Calculated properties

Formula & System & Theory & Remark & Defect formation energy in charge state -2 [eV] \\
\hline
interstitial O near the interface of amorphous HfO2 on amorphous In2O3 & 2.5 Å into the amorphous HfO2 from interface 1, bonded to 2 Hf + 1 O at charge +2, bonded to 3 Hf at charge -2, Fermi level at the VBM of amorphous In2O3, against O2 molecules & r²SCAN & one site in one model; includes a wider rearrangement of the stack; the defect moves or rebonds away from this site; not converged with the cell's size; its depth differs with its charge; not checked against measurements & 1.15 \\